Calculated properties

When Pb2HfZrO6 in P1 is calculated with SevenNet-0 (machine-learned potential) (remark: doubtful: the cells may differ in a second way, such as a distortion that only some of them made, so their differences needn't come from the stated change), the energy of mixing from PbZrO3 and PbHfO3 in the Cm structure is -1.818 meV/atom.